Simulation summary

transition-state theory on r2SCAN+rVV10 gives the reaction Ru(tmm)(CO)3 → Ru(tmm)(CO)2* + CO* (Ru(tmm)(CO)3 = tricarbonyl(trimethylenemethane)ruthenium) at a full inhibitor layer of butanal (bound by butanal → C4H7O* + ½ H2; 3.8 per nm²) on pristine Ru(0001) (1.57 nm² supercell, gas pressure 10 Pa) (remark: not checked against measurements; from a constrained structure, not a true saddle; the inhibitors move aside, over an unknown barrier; the top may be a constrained point on the way into the layer; with estimated vibrations) a base-10 logarithm of the Arrhenius A factor for reaction from the adsorbed precursor state in s⁻¹ at 250 °C of 12.5 and a log10 of the first-order rate constant for reaction of the adsorbed species, in s⁻¹, at 250 °C of -7.0.
HSE06 (partly with r2SCAN force constants) + T-matrix and Boltzmann transport gives the C interstitial in zinc-blende boron phosphide (q = +1, 1 unpaired spin, defect density 1e20 cm⁻³, without phonon-carrier scattering) (remark: the same calculation in r2SCAN missed its lab check on dopants that give free carriers; leaves out scattering by the defect's spin or reorientation; from a small supercell, whose images affect the defect strongly) a reduction in lattice thermal conductivity at 300 K of 62 % and an additional thermal resistivity at 300 K of 3.1 m K/kW.